Computed values

ScTi$_{3}$N$_{4}$ (space group Cmmm, No. 65) by DFT-PBEsol -> mean density of states in a window of roughly ±0.2 eV centred on E$_{F}$ 0.373 states/eV per atom, G$_{VRH}$ 193.0 GPa, VRH Young's modulus 470.1 GPa, Poisson's ratio (Hill) 0.218, polycrystalline longitudinal sound velocity 10.10 km s⁻¹, aggregate shear-wave velocity V$_{S}$ 6.064 km s⁻¹